At the PBEsol ΔSCF on r2SCAN+rVV10 geometries level, an O atom (bonded to C and Hf; one of 4 alike) of intact adsorbed Hf(OEt)4 on amorphous SiO2 with 4.1 OH groups/nm² (adsorbed at an areal density of 0.34/nm²) (remark: its lab check passed, but had no case like this; one small patch, and a learned potential made the glass; the surface is metastable, as it has a lower form; at best metastable, as a reacted form is lower) shows an O 1s binding energy (referenced to the vacuum level of the adsorbate-free surface, calibrated to one measured line) of 536.85 eV and an O 1s binding energy shift relative to the substrate peak of -1.31 eV.

According to PBEsol ΔSCF on r2SCAN+rVV10 geometries, a surface O atom (bonded to 4 La; 0.7 Å below the adsorbate-free surface's top heavy atom) beside intact adsorbed hexafluoroacetylacetone (enol) on pristine (0001) facet of hexagonal-phase La2O3 (adsorbed at an areal density of 0.83/nm²) (remark: its lab check passed, but had no case like this; a little less sure, as it converged slowly) has an O 1s binding energy (referenced to the vacuum level of the adsorbate-free surface, calibrated to one measured line) of 533.33 eV.